Relaxed structures from a DFT study of Ti on Si's site next to interstitial H in SiC (P63mc)

They can include metastable forms and reference structures, such as a clean host or a free molecule. Learned potentials proposed many of the starting structures, and made any amorphous part.

A periodic cell (C80HSi79Ti, charge -1), relaxed in HSE06:
161
Lattice="-6.1558 10.6622 0 7.6948 -2.6655 -10.0772 -12.3116 -5.3311 0" pbc="T T T"
Si -0.004 -5.329 -10.068
Si -4.616 -2.665 -10.07
Si 1.537 -2.663 -10.069
Si 3.079 -0.001 -10.076
Si -4.617 2.661 -10.069
Si -1.538 2.662 -10.07
C -6.155 -5.335 -8.194
C -3.078 -5.346 -8.21
C -7.698 -2.663 -8.195
C -4.614 -2.664 -8.172
C -1.528 -2.661 -8.205
C 1.541 -2.662 -8.183
C 4.618 -2.665 -8.188
C -9.235 0 -8.19
C -6.169 0.007 -8.21
C -3.069 0.007 -8.205
C 0.008 0.005 -8.198
C 3.081 0.003 -8.186
C -10.772 2.664 -8.189
C -7.697 2.664 -8.192
C -4.619 2.662 -8.181
C -1.536 2.665 -8.183
C 1.54 2.667 -8.189
C -6.159 5.331 -8.181
C -3.078 5.33 -8.191
C 0.001 5.33 -8.188
Si -4.617 -6.22 -7.561
Si -3.052 -3.574 -7.582
Si -7.696 -0.889 -7.561
Si -4.621 -0.856 -7.582
Si -1.531 -0.884 -7.567
Si 1.542 -0.886 -7.555
Si 4.619 -0.891 -7.554
Si -9.234 1.777 -7.558
Si -6.16 1.777 -7.556
Si 0.001 1.778 -7.556
Si 3.077 1.78 -7.553
Si -7.696 4.439 -7.556
Si -4.617 4.442 -7.555
Si -1.539 4.444 -7.557
Si 1.538 4.443 -7.558
Si -3.076 7.106 -7.557
Si -0.001 7.107 -7.559
Si -6.17 -3.562 -7.548
Si 0.002 -3.55 -7.545
Si -3.074 1.777 -7.545
C -7.702 -6.24 -5.66
C -2.951 -3.655 -5.742
C -9.256 -3.55 -5.66
C -6.254 -3.611 -5.693
C -10.775 -0.887 -5.662
C -7.702 -0.888 -5.665
C -1.509 -0.871 -5.689
C 1.546 -0.887 -5.662
C -4.641 -0.728 -5.742
C -12.31 1.775 -5.663
C -9.235 1.776 -5.662
C -6.17 1.794 -5.662
C -3.065 1.785 -5.655
C -0.002 1.783 -5.662
C -10.775 4.437 -5.665
C -7.686 4.423 -5.662
C -4.617 4.441 -5.661
C -1.536 4.448 -5.662
C -6.142 7.117 -5.656
C -3.075 7.102 -5.662
Ti -4.534 -2.618 -5.06
Si -6.168 -5.335 -5.042
Si -7.705 -2.674 -5.042
Si -1.561 -2.648 -5.027
Si -9.236 -0.001 -5.041
Si -6.171 0.022 -5.047
Si -3.074 -0.028 -5.027
Si 0.005 0.004 -5.046
Si 3.08 0 -5.042
Si -10.774 2.664 -5.041
Si -7.695 2.665 -5.038
Si -4.612 2.66 -5.042
Si -1.541 2.669 -5.04
Si 1.53 2.668 -5.039
Si -9.221 5.307 -5.047
Si -6.156 5.339 -5.043
Si -3.079 5.328 -5.041
Si 0 5.333 -5.041
Si -4.613 7.995 -5.041
Si -1.542 7.987 -5.04
H -3.14 -1.812 -4.427
C -9.233 -5.331 -3.152
C -12.311 0.002 -3.151
C -6.157 -0.002 -3.15
C -0.001 -0.001 -3.152
C -10.772 2.665 -3.15
C -4.62 2.667 -3.15
C -9.236 5.331 -3.151
C -6.156 5.328 -3.151
C -4.61 7.997 -3.151
C -10.778 -2.664 -3.149
C -7.707 -2.666 -3.148
C -9.235 0 -3.15
C -3.076 0.033 -3.127
C -13.851 2.66 -3.15
C -7.696 2.665 -3.149
C -1.536 2.672 -3.148
C -12.318 5.321 -3.148
C -3.079 5.329 -3.15
C -7.665 7.982 -3.127
C -4.655 -2.687 -3.018
Si -3.085 -1.781 -2.563
Si -10.775 -4.445 -2.525
Si -7.695 -4.443 -2.518
Si -12.314 -1.774 -2.518
Si -9.238 -1.779 -2.52
Si -6.172 -1.781 -2.498
Si -13.852 0.885 -2.519
Si -10.773 0.889 -2.52
Si -7.692 0.888 -2.521
Si -4.616 0.892 -2.515
Si -1.54 0.895 -2.515
Si -15.389 3.554 -2.524
Si -12.314 3.551 -2.521
Si -9.232 3.557 -2.521
Si -6.154 3.555 -2.523
Si -3.08 3.552 -2.521
Si -10.784 6.208 -2.499
Si -7.692 6.219 -2.516
Si -4.619 6.22 -2.523
Si -6.151 8.881 -2.516
C -10.772 -4.446 -0.632
C -12.312 -1.774 -0.623
C -9.236 -1.777 -0.626
C -6.169 -1.769 -0.603
C -13.851 0.886 -0.624
C -10.773 0.889 -0.625
C -7.693 0.892 -0.628
C -4.619 0.889 -0.618
C -1.534 0.891 -0.621
C -15.392 3.556 -0.632
C -12.313 3.552 -0.627
C -9.23 3.554 -0.628
C -6.152 3.556 -0.627
C -3.078 3.553 -0.625
C -13.849 6.22 -0.62
C -10.773 6.204 -0.604
C -7.696 6.217 -0.619
C -4.618 6.221 -0.627
C -9.225 8.89 -0.626
C -6.152 8.887 -0.62
Si -10.774 -2.672 -0.011
Si -9.229 0.002 -0.007
Si -3.075 -0.006 -0.004
Si 0.001 0 0
Si -13.856 2.668 -0.011
Si -10.768 2.669 -0.007
Si -7.69 2.668 -0.006
Si -1.538 2.664 0
Si -15.39 5.331 -0.004
Si -6.157 5.332 -0.001
Si -3.08 5.331 -0.002
Si -10.767 8 -0.012
Si -7.699 8.001 -0.004
Si -4.617 7.998 -0.002

A periodic cell (C80HSi79Ti, net moment 1 μB), relaxed in HSE06:
161
Lattice="-6.1558 10.6622 0 7.6948 -2.6655 -10.0772 -12.3116 -5.3311 0" pbc="T T T"
Si -0.009 -5.333 -10.062
Si 1.54 -2.657 -10.065
Si 3.079 0.001 -10.076
Si -4.624 2.658 -10.062
Si -1.531 2.662 -10.065
Si -3.081 5.328 -10.074
Si -4.613 -2.663 -10.031
C -3.072 -5.357 -8.213
C -6.159 -5.35 -8.204
C -7.711 -2.66 -8.203
C -1.511 -2.659 -8.21
C 1.55 -2.66 -8.183
C 4.619 -2.673 -8.197
C -9.237 0.001 -8.192
C -6.176 0.017 -8.212
C -3.058 0.021 -8.209
C 0.005 0.003 -8.188
C 3.08 0.001 -8.186
C -10.772 2.663 -8.193
C -7.698 2.663 -8.192
C -4.62 2.664 -8.176
C -1.53 2.672 -8.183
C 1.535 2.668 -8.191
C -6.157 5.329 -8.177
C -3.075 5.33 -8.186
C -0.001 5.334 -8.196
C -4.61 -2.662 -8.077
Si -4.617 -6.223 -7.561
Si -6.218 -3.591 -7.556
Si -2.993 -3.604 -7.585
Si 0.019 -3.553 -7.553
Si -7.699 -0.888 -7.561
Si -1.535 -0.886 -7.565
Si 1.543 -0.885 -7.553
Si 4.615 -0.9 -7.556
Si -4.618 -0.791 -7.584
Si -9.235 1.776 -7.557
Si -3.068 1.793 -7.552
Si 0.002 1.78 -7.553
Si 3.069 1.78 -7.553
Si -4.615 4.443 -7.551
Si -1.533 4.448 -7.555
Si 1.537 4.444 -7.56
Si -3.07 7.106 -7.555
Si 0.003 7.108 -7.56
Si -6.165 1.784 -7.549
Si -7.693 4.431 -7.55
C -7.707 -6.25 -5.66
C -2.859 -3.684 -5.741
C -6.301 -3.638 -5.713
C -9.265 -3.55 -5.659
C -10.775 -0.887 -5.663
C -7.696 -0.888 -5.663
C -1.542 -0.89 -5.671
C 1.541 -0.887 -5.661
C -4.62 -0.635 -5.741
C -12.305 1.778 -5.663
C -9.235 1.775 -5.661
C -6.174 1.802 -5.656
C -3.052 1.822 -5.66
C -0.006 1.779 -5.66
C -10.771 4.442 -5.664
C -7.68 4.414 -5.657
C -4.61 4.444 -5.659
C -1.527 4.458 -5.66
C -6.104 7.11 -5.663
C -3.064 7.1 -5.662
Ti -4.506 -2.602 -5.55
Si -1.489 -2.679 -5.052
Si -3.065 0.05 -5.051
Si -6.176 -5.346 -5.044
Si -7.718 -2.676 -5.043
Si -12.306 0.008 -5.037
Si -9.236 -0.001 -5.039
Si -6.172 0.036 -5.038
Si 0 0 -5.044
Si 3.079 0.001 -5.043
Si -10.771 2.665 -5.039
Si -7.696 2.664 -5.035
Si -4.616 2.67 -5.041
Si -1.527 2.688 -5.035
Si 1.525 2.667 -5.036
Si -9.209 5.299 -5.039
Si -6.149 5.33 -5.042
Si -3.072 5.331 -5.036
Si -4.591 7.997 -5.04
Si -1.536 7.983 -5.036
H -5.208 -3.008 -3.961
C -9.232 -5.33 -3.153
C -3.082 0.005 -3.163
C -0.002 -0.002 -3.156
C -4.617 2.666 -3.151
C -6.155 5.331 -3.152
C -7.692 7.99 -3.164
C -4.614 7.997 -3.152
C -10.78 -2.664 -3.144
C -7.699 -2.664 -3.144
C -12.31 0.001 -3.144
C -9.236 0 -3.145
C -6.16 0 -3.144
C -13.851 2.658 -3.143
C -10.772 2.663 -3.144
C -7.695 2.665 -3.146
C -1.536 2.67 -3.143
C -12.313 5.327 -3.144
C -9.235 5.327 -3.144
C -3.075 5.331 -3.144
C -4.663 -2.692 -3.041
Si -3.077 -1.777 -2.566
Si -10.774 -4.446 -2.526
Si -7.696 -4.443 -2.514
Si -12.313 -1.77 -2.506
Si -9.239 -1.779 -2.518
Si -6.198 -1.754 -2.462
Si -13.846 0.884 -2.508
Si -10.776 0.887 -2.51
Si -7.696 0.893 -2.517
Si -4.62 0.891 -2.52
Si -1.539 0.888 -2.525
Si -12.315 3.549 -2.517
Si -15.39 3.555 -2.522
Si -9.23 3.55 -2.516
Si -6.155 3.554 -2.52
Si -3.079 3.553 -2.518
Si -10.774 6.171 -2.463
Si -7.694 6.216 -2.521
Si -4.617 6.221 -2.522
Si -6.155 8.884 -2.525
C -9.244 8.878 -0.654
C -10.775 -4.449 -0.635
C -12.312 -1.77 -0.603
C -9.236 -1.778 -0.624
C -6.17 -1.77 -0.589
C -13.844 0.884 -0.604
C -10.775 0.887 -0.607
C -7.69 0.893 -0.626
C -4.617 0.889 -0.625
C -1.54 0.883 -0.633
C -15.395 3.556 -0.632
C -12.313 3.552 -0.624
C -9.228 3.556 -0.626
C -6.153 3.555 -0.624
C -3.079 3.553 -0.625
C -13.851 6.219 -0.617
C -10.773 6.203 -0.59
C -7.696 6.219 -0.627
C -4.619 6.222 -0.63
C -6.16 8.884 -0.631
Si -10.772 -2.677 -0.011
Si -9.223 0.002 -0.009
Si -3.08 -0.007 -0.011
Si -0.001 -0.003 -0.005
Si -13.86 2.671 -0.01
Si -10.765 2.673 -0.009
Si -7.69 2.668 0
Si -1.543 2.657 -0.006
Si -15.393 5.329 -0.002
Si -6.156 5.333 -0.002
Si -3.085 5.332 -0.004
Si -7.7 7.997 -0.011
Si -4.621 7.997 -0.004

A periodic cell (C80HSi79Ti, charge +1), relaxed in HSE06:
161
Lattice="-6.1558 10.6622 0 7.6948 -2.6655 -10.0772 -12.3116 -5.3311 0" pbc="T T T"
Si 0 -5.333 -10.072
Si -4.618 -2.665 -10.059
Si 1.544 -2.664 -10.074
Si 4.619 -2.665 -10.07
Si -4.621 2.663 -10.066
Si -1.533 2.665 -10.069
Si -3.076 5.329 -10.068
Si 0.006 5.33 -10.068
C -6.167 -5.367 -8.214
C -3.071 -5.363 -8.215
C -7.733 -2.657 -8.215
C -1.504 -2.656 -8.215
C 1.55 -2.663 -8.188
C 4.617 -2.673 -8.185
C -9.239 0.001 -8.193
C -6.183 0.023 -8.215
C -3.052 0.028 -8.214
C 0.003 0.003 -8.192
C 3.077 -0.001 -8.187
C -10.774 2.662 -8.193
C -7.7 2.664 -8.195
C -4.62 2.665 -8.179
C -1.533 2.673 -8.184
C 1.529 2.669 -8.192
C -6.156 5.329 -8.183
C -3.077 5.329 -8.182
C 0.003 5.332 -8.183
C -4.619 -2.664 -8.059
Si -4.618 -6.232 -7.562
Si -6.29 -3.631 -7.609
Si -2.95 -3.626 -7.608
Si 0.026 -3.556 -7.554
Si -7.708 -0.883 -7.563
Si -1.528 -0.882 -7.563
Si 1.54 -0.889 -7.556
Si 4.601 -0.911 -7.552
Si -4.617 -0.736 -7.61
Si -9.237 1.776 -7.558
Si -6.168 1.795 -7.553
Si -3.067 1.802 -7.551
Si -0.003 1.78 -7.554
Si 3.049 1.775 -7.556
Si -7.685 4.426 -7.554
Si -4.614 4.443 -7.55
Si -1.534 4.448 -7.551
Si 1.536 4.443 -7.554
Si -3.074 7.103 -7.553
Si 0.001 7.106 -7.554
Ti -4.625 -2.661 -5.926
C -7.707 -6.246 -5.659
C -9.265 -3.551 -5.662
C -6.306 -3.639 -5.722
C -2.938 -3.632 -5.72
C -10.776 -0.888 -5.659
C -7.699 -0.888 -5.669
C -1.537 -0.887 -5.671
C 1.539 -0.889 -5.664
C -4.616 -0.719 -5.722
C -12.309 1.776 -5.659
C -9.236 1.776 -5.663
C -6.169 1.792 -5.662
C -3.063 1.8 -5.658
C -0.007 1.779 -5.661
C -10.774 4.44 -5.668
C -7.689 4.427 -5.663
C -4.615 4.442 -5.658
C -1.534 4.451 -5.658
C -6.13 7.111 -5.663
C -3.074 7.1 -5.66
Si -6.171 -5.364 -5.036
Si -7.734 -2.662 -5.039
Si -1.504 -2.66 -5.038
Si -12.31 0.003 -5.036
Si -9.242 0.003 -5.038
Si -6.177 0.025 -5.038
Si -3.056 0.028 -5.037
Si 0.005 0.003 -5.043
Si 3.074 -0.001 -5.041
Si -10.773 2.659 -5.038
Si -7.698 2.665 -5.037
Si -4.618 2.668 -5.038
Si -1.533 2.68 -5.034
Si 1.522 2.668 -5.035
Si -9.224 5.304 -5.037
Si -6.154 5.33 -5.04
Si -3.077 5.329 -5.035
Si -4.602 7.997 -5.04
Si -1.542 7.981 -5.034
H -4.511 -2.736 -4.041
C -9.233 -5.331 -3.153
C -7.696 -2.667 -3.154
C -6.154 -0.001 -3.154
C -3.078 -0.002 -3.152
C -0.001 -0.002 -3.155
C -7.694 2.666 -3.151
C -4.618 2.664 -3.151
C -9.235 5.333 -3.151
C -6.158 5.331 -3.152
C -7.695 7.997 -3.152
C -4.615 7.997 -3.154
C -10.778 -2.664 -3.143
C -12.311 0.001 -3.142
C -9.235 0.001 -3.145
C -13.851 2.66 -3.143
C -10.772 2.664 -3.145
C -1.536 2.669 -3.142
C -12.311 5.331 -3.15
C -3.077 5.331 -3.143
C -4.61 -2.671 -2.969
Si -10.774 -4.446 -2.526
Si -7.697 -4.444 -2.518
Si -12.313 -1.771 -2.511
Si -9.237 -1.778 -2.522
Si -6.179 -1.765 -2.497
Si -3.047 -1.762 -2.478
Si -13.848 0.884 -2.512
Si -10.776 0.887 -2.514
Si -7.693 0.893 -2.523
Si -4.615 0.889 -2.519
Si -1.536 0.889 -2.524
Si -15.392 3.555 -2.525
Si -12.314 3.551 -2.521
Si -9.228 3.553 -2.522
Si -6.155 3.555 -2.521
Si -3.081 3.553 -2.521
Si -10.772 6.185 -2.475
Si -7.694 6.22 -2.518
Si -4.62 6.222 -2.525
Si -6.151 8.885 -2.522
C -10.775 -4.449 -0.634
C -12.312 -1.772 -0.601
C -9.232 -1.779 -0.628
C -6.16 -1.775 -0.61
C -13.848 0.885 -0.601
C -10.776 0.887 -0.602
C -7.686 0.892 -0.632
C -4.614 0.887 -0.624
C -1.539 0.882 -0.633
C -15.396 3.556 -0.634
C -12.313 3.555 -0.626
C -9.226 3.558 -0.631
C -6.154 3.556 -0.626
C -3.08 3.552 -0.627
C -13.85 6.219 -0.622
C -10.774 6.207 -0.597
C -7.697 6.222 -0.624
C -4.624 6.224 -0.633
C -9.224 8.889 -0.599
C -6.157 8.884 -0.627
Si -10.767 -2.68 -0.02
Si -9.217 0.001 -0.02
Si -0.001 -0.004 -0.006
Si -13.861 2.677 -0.021
Si -10.762 2.68 -0.02
Si -7.689 2.668 -0.005
Si -4.619 2.664 -0.002
Si -1.547 2.651 -0.02
Si -15.392 5.33 -0.007
Si -6.16 5.333 -0.004
Si -3.096 5.332 -0.021
Si -4.621 7.998 -0.006

A periodic cell (C80HSi79Ti, net moment 1 μB), relaxed in HSE06:
161
Lattice="-6.1558 10.6622 0 7.6948 -2.6655 -10.0772 -12.3116 -5.3311 0" pbc="T T T"
Si 4.619 -2.659 -10.07
Si -4.626 2.658 -10.067
Si -1.534 2.661 -10.07
Si 0.008 5.332 -10.07
Si -4.624 -2.661 -10.035
C -6.166 -5.358 -8.216
C -3.079 -5.343 -8.209
C -7.726 -2.659 -8.215
C -1.525 -2.658 -8.21
C 1.543 -2.668 -8.201
C 4.614 -2.669 -8.188
C -9.239 0.001 -8.195
C -6.178 0.019 -8.215
C -3.06 0.022 -8.216
C 0.001 0.003 -8.195
C 3.075 -0.001 -8.191
C -10.776 2.665 -8.194
C -7.703 2.669 -8.199
C -4.623 2.665 -8.182
C -1.536 2.672 -8.187
C 1.528 2.669 -8.196
C -6.156 5.333 -8.196
C -3.081 5.33 -8.192
C 0.002 5.333 -8.186
C -4.628 -2.659 -8.082
Si -4.62 -6.221 -7.565
Si -6.244 -3.604 -7.589
Si -3.02 -3.585 -7.56
Si 0.007 -3.552 -7.562
Si -7.701 -0.887 -7.569
Si -1.538 -0.885 -7.566
Si 1.537 -0.891 -7.564
Si 4.607 -0.901 -7.554
Si -4.617 -0.789 -7.589
Si -9.238 1.778 -7.562
Si -6.17 1.789 -7.558
Si -3.073 1.792 -7.554
Si -0.005 1.779 -7.558
Si 3.056 1.777 -7.56
Si -7.697 4.441 -7.562
Si -4.62 4.445 -7.558
Si -1.537 4.448 -7.557
Si 1.537 4.443 -7.558
Si -3.079 7.104 -7.56
Si 0 7.109 -7.557
C -7.72 -6.262 -5.66
C -6.381 -3.691 -5.745
C -9.289 -3.554 -5.667
C -2.943 -3.627 -5.717
C -10.776 -0.887 -5.663
C -7.693 -0.892 -5.673
C -1.542 -0.884 -5.671
C 1.533 -0.891 -5.67
C -4.61 -0.631 -5.746
C -12.31 1.779 -5.663
C -9.238 1.776 -5.667
C -6.182 1.812 -5.668
C -3.058 1.821 -5.66
C -0.015 1.781 -5.664
C -10.777 4.443 -5.668
C -7.693 4.431 -5.667
C -4.619 4.446 -5.665
C -1.533 4.458 -5.663
C -6.13 7.113 -5.668
C -3.079 7.096 -5.667
Ti -4.737 -2.599 -5.55
Si -7.748 -2.682 -5.055
Si -6.167 0.046 -5.055
Si -6.188 -5.371 -5.044
Si -1.52 -2.672 -5.05
Si -12.309 0.008 -5.039
Si -9.236 0 -5.044
Si -3.06 0.046 -5.045
Si -0.003 0.001 -5.048
Si 3.068 -0.004 -5.048
Si -10.774 2.666 -5.042
Si -7.704 2.676 -5.043
Si -4.622 2.673 -5.047
Si -1.534 2.689 -5.038
Si 1.512 2.668 -5.038
Si -9.221 5.327 -5.049
Si -6.16 5.334 -5.048
Si -3.081 5.329 -5.041
Si -4.608 7.995 -5.046
Si -1.549 7.974 -5.039
H -4.029 -3.008 -3.967
C -9.237 -5.331 -3.158
C -7.7 -2.673 -3.166
C -9.235 0 -3.151
C -6.152 0.004 -3.166
C -3.074 0.004 -3.151
C -0.001 0.001 -3.158
C -7.696 2.665 -3.155
C -4.62 2.667 -3.156
C -9.237 5.33 -3.15
C -6.161 5.333 -3.156
C -7.693 8 -3.151
C -4.616 7.998 -3.158
C -10.78 -2.662 -3.147
C -12.312 0.003 -3.148
C -13.854 2.658 -3.147
C -10.773 2.663 -3.148
C -1.536 2.674 -3.146
C -12.314 5.324 -3.149
C -3.08 5.331 -3.15
C -4.574 -2.692 -3.047
Si -6.16 -1.777 -2.569
Si -10.775 -4.442 -2.527
Si -7.698 -4.447 -2.524
Si -12.313 -1.768 -2.509
Si -9.235 -1.778 -2.525
Si -3.038 -1.752 -2.47
Si -13.851 0.884 -2.513
Si -10.777 0.886 -2.514
Si -7.693 0.889 -2.527
Si -4.615 0.892 -2.525
Si -1.535 0.894 -2.525
Si -12.316 3.547 -2.521
Si -15.393 3.554 -2.527
Si -9.23 3.552 -2.524
Si -6.158 3.556 -2.525
Si -3.082 3.554 -2.524
Si -10.776 6.171 -2.468
Si -7.697 6.222 -2.521
Si -4.622 6.222 -2.528
Si -6.151 8.886 -2.525
C -6.148 -1.784 -0.656
C -10.776 -4.443 -0.635
C -12.314 -1.767 -0.606
C -9.232 -1.777 -0.632
C -13.852 0.886 -0.611
C -10.78 0.886 -0.609
C -7.69 0.888 -0.635
C -4.615 0.889 -0.629
C -1.538 0.886 -0.634
C -15.397 3.558 -0.636
C -12.315 3.552 -0.628
C -9.228 3.555 -0.633
C -6.156 3.556 -0.629
C -3.082 3.553 -0.631
C -13.852 6.218 -0.628
C -10.776 6.203 -0.596
C -7.699 6.223 -0.626
C -4.626 6.224 -0.636
C -9.223 8.892 -0.597
C -6.156 8.887 -0.629
Si -10.772 -2.669 -0.01
Si -7.691 -2.666 -0.012
Si -9.227 0.001 -0.01
Si -6.152 -0.005 -0.014
Si 0 0 -0.006
Si -13.862 2.672 -0.015
Si -10.766 2.674 -0.014
Si -7.692 2.665 -0.007
Si -4.619 2.666 -0.004
Si -1.544 2.657 -0.015
Si -15.395 5.333 -0.008
Si -6.161 5.333 -0.006
Si -3.093 5.333 -0.016
Si -10.771 7.994 -0.001
Si -4.62 7.998 -0.007

A periodic cell (C80HSi79Ti, charge -1), relaxed in HSE06:
161
Lattice="-6.1558 10.6622 0 7.6948 -2.6655 -10.0772 -12.3116 -5.3311 0" pbc="T T T"
Si -0.005 -5.331 -10.062
Si 1.542 -2.657 -10.063
Si 3.081 0 -10.076
Si -4.619 2.66 -10.062
Si -1.531 2.663 -10.064
Si -4.61 -2.662 -10.044
C -3.074 -5.356 -8.222
C -6.155 -5.343 -8.206
C -7.705 -2.659 -8.206
C -1.517 -2.661 -8.216
C 1.547 -2.66 -8.18
C 4.62 -2.668 -8.192
C -9.235 0 -8.193
C -6.175 0.015 -8.222
C -3.062 0.016 -8.215
C 0.003 0.001 -8.19
C 3.081 0.002 -8.187
C -10.771 2.663 -8.193
C -7.697 2.663 -8.194
C -4.62 2.663 -8.177
C -1.532 2.669 -8.181
C 1.537 2.666 -8.191
C -6.158 5.33 -8.177
C -3.074 5.332 -8.186
C 0.002 5.332 -8.191
C -4.609 -2.661 -8.123
Si -4.616 -6.219 -7.564
Si -3.017 -3.594 -7.585
Si -7.694 -0.889 -7.564
Si -1.543 -0.892 -7.564
Si 1.542 -0.885 -7.553
Si 4.62 -0.893 -7.556
Si -4.621 -0.817 -7.585
Si -9.234 1.776 -7.56
Si -6.164 1.778 -7.552
Si 0.001 1.777 -7.554
Si 3.077 1.781 -7.555
Si -7.697 4.434 -7.552
Si -4.615 4.443 -7.553
Si -1.534 4.446 -7.555
Si 1.538 4.443 -7.56
Si -3.071 7.108 -7.556
Si 0.002 7.108 -7.561
Si -6.191 -3.575 -7.547
Si 0.009 -3.55 -7.549
Si -3.071 1.782 -7.548
C -2.855 -3.703 -5.77
C -4.634 -0.622 -5.77
C -7.705 -6.247 -5.663
C -6.283 -3.627 -5.716
C -9.262 -3.549 -5.663
C -10.776 -0.889 -5.664
C -7.698 -0.89 -5.667
C -1.547 -0.893 -5.673
C 1.539 -0.887 -5.661
C -12.307 1.777 -5.664
C -9.237 1.774 -5.664
C -6.179 1.802 -5.659
C -3.055 1.808 -5.657
C -0.007 1.776 -5.66
C -10.774 4.44 -5.667
C -7.682 4.409 -5.659
C -4.612 4.443 -5.66
C -1.53 4.454 -5.66
C -6.117 7.114 -5.66
C -3.067 7.101 -5.662
Ti -4.446 -2.567 -5.381
Si -6.174 -5.327 -5.049
Si -7.7 -2.683 -5.048
Si -1.526 -2.678 -5.038
Si -12.307 0.005 -5.04
Si -9.234 -0.004 -5.043
Si -6.17 0.032 -5.046
Si -3.082 0.017 -5.037
Si -0.009 -0.005 -5.044
Si 3.08 0.002 -5.046
Si -10.772 2.668 -5.044
Si -7.697 2.663 -5.038
Si -4.617 2.664 -5.044
Si -1.534 2.68 -5.037
Si 1.527 2.664 -5.04
Si -9.211 5.303 -5.047
Si -6.155 5.332 -5.045
Si -3.075 5.33 -5.039
Si -4.6 7.996 -5.042
Si -1.538 7.987 -5.041
H -5.259 -3.032 -3.984
C -9.231 -5.329 -3.156
C -3.083 0.01 -3.15
C -0.004 -0.004 -3.155
C -4.619 2.664 -3.151
C -6.157 5.329 -3.153
C -7.688 7.986 -3.15
C -4.614 7.997 -3.153
C -10.778 -2.665 -3.149
C -7.696 -2.664 -3.147
C -12.31 0.001 -3.15
C -9.234 0 -3.15
C -6.157 -0.003 -3.145
C -13.85 2.66 -3.149
C -10.771 2.665 -3.15
C -7.696 2.664 -3.148
C -1.536 2.669 -3.146
C -12.311 5.329 -3.147
C -9.237 5.33 -3.146
C -3.077 5.33 -3.148
C -4.656 -2.689 -3.018
Si -3.096 -1.788 -2.588
Si -10.775 -4.447 -2.529
Si -7.692 -4.441 -2.518
Si -12.312 -1.773 -2.513
Si -9.235 -1.78 -2.523
Si -6.185 -1.763 -2.461
Si -13.847 0.885 -2.515
Si -10.773 0.888 -2.518
Si -7.693 0.89 -2.52
Si -4.617 0.887 -2.517
Si -1.543 0.886 -2.521
Si -15.39 3.556 -2.527
Si -12.313 3.554 -2.523
Si -9.23 3.554 -2.52
Si -6.155 3.554 -2.522
Si -3.08 3.551 -2.52
Si -10.774 6.187 -2.462
Si -7.696 6.22 -2.519
Si -4.619 6.221 -2.525
Si -6.159 8.88 -2.522
C -10.771 -4.449 -0.639
C -12.309 -1.77 -0.615
C -9.232 -1.778 -0.629
C -6.165 -1.767 -0.586
C -13.844 0.886 -0.616
C -10.771 0.89 -0.621
C -7.688 0.893 -0.629
C -4.614 0.889 -0.621
C -1.533 0.888 -0.63
C -15.393 3.557 -0.637
C -12.311 3.555 -0.629
C -9.226 3.557 -0.629
C -6.152 3.556 -0.626
C -3.077 3.554 -0.627
C -13.847 6.221 -0.619
C -10.769 6.206 -0.587
C -7.695 6.221 -0.622
C -4.618 6.222 -0.632
C -9.224 8.89 -0.642
C -6.153 8.886 -0.627
Si -10.771 -2.676 -0.016
Si -9.223 0.003 -0.011
Si -3.071 -0.008 -0.008
Si 0.002 -0.001 -0.005
Si -13.858 2.672 -0.015
Si -10.764 2.673 -0.011
Si -7.69 2.668 -0.001
Si -1.537 2.661 -0.005
Si -15.39 5.33 -0.005
Si -6.156 5.334 -0.002
Si -3.081 5.333 -0.005
Si -10.761 8.003 -0.002
Si -7.699 8.004 -0.008
Si -4.618 7.999 -0.005
